Calculated properties

Pb2ScTaO6 (Amm2), Sb substituting for Pb, 1 in 6 | PBE | lattice constant a: 8.338 Å | lattice constant b: 5.792 Å | lattice constant c: 5.854 Å | mean distance from the doped site to its 3 nearest neighbours: 2.050 Å | change in volume per atom: -0.717 %